| crystal | space group | theory | result |
|---|---|---|---|
| Y4Co3Ga16 | P4/mmm | r2SCAN | plasma frequency 2.69 eV; rms Fermi velocity 5.58 ×10⁵ m/s; resistivity times mean free path 40.2 ×10⁻¹⁶ Ω m²; lowest plasma frequency 1.50 eV; highest plasma frequency 3.12 eV; resistivity times mean free path along best axis 30.7 ×10⁻¹⁶ Ω m² |
| MgPd2In6 | C2/m, No. 12 | r2SCAN | plasma frequency 5.72 eV; rms Fermi velocity 8.62 ×10⁵ m/s; resistivity times mean free path 13.9 ×10⁻¹⁶ Ω m²; lowest plasma frequency 4.96 eV; highest plasma frequency 6.88 eV; resistivity times mean free path along best axis 10.2 ×10⁻¹⁶ Ω m² |
| NbRh6Zn5 | Cmmm, No. 65 | r2SCAN | plasma frequency 3.99 eV; rms Fermi velocity 4.76 ×10⁵ m/s; resistivity times mean free path 16.0 ×10⁻¹⁶ Ω m²; lowest plasma frequency 3.43 eV; highest plasma frequency 4.79 eV; resistivity times mean free path along best axis 11.8 ×10⁻¹⁶ Ω m² |
| L12 ScGa3 | Pm-3m, No. 221 | r2SCAN | plasma frequency 7.16 eV; rms Fermi velocity 8.78 ×10⁵ m/s; resistivity times mean free path 9.30 ×10⁻¹⁶ Ω m² |
| ZnGa6Sn | P-1 | r2SCAN | plasma frequency 9.41 eV; rms Fermi velocity 14.0 ×10⁵ m/s; resistivity times mean free path 8.13 ×10⁻¹⁶ Ω m²; lowest plasma frequency 8.26 eV; highest plasma frequency 10.26 eV; resistivity times mean free path along best axis 6.95 ×10⁻¹⁶ Ω m² |
| CaAgAu2 | P4/mmm | r2SCAN | plasma frequency 5.92 eV; rms Fermi velocity 10.2 ×10⁵ m/s; resistivity times mean free path 15.0 ×10⁻¹⁶ Ω m²; lowest plasma frequency 5.74 eV; highest plasma frequency 6.26 eV; resistivity times mean free path along best axis 13.5 ×10⁻¹⁶ Ω m² |
| Cu9Se8 | R3m, No. 160 | r2SCAN | plasma frequency 4.26 eV; rms Fermi velocity 4.24 ×10⁵ m/s; resistivity times mean free path 12.2 ×10⁻¹⁶ Ω m²; lowest plasma frequency 3.37 eV; highest plasma frequency 4.64 eV; resistivity times mean free path along best axis 10.2 ×10⁻¹⁶ Ω m² |
| SrPtGaGe2 | I-4m2 | r2SCAN | plasma frequency 4.28 eV; rms Fermi velocity 7.43 ×10⁵ m/s; resistivity times mean free path 20.8 ×10⁻¹⁶ Ω m²; lowest plasma frequency 3.13 eV; highest plasma frequency 4.75 eV; resistivity times mean free path along best axis 17.4 ×10⁻¹⁶ Ω m² |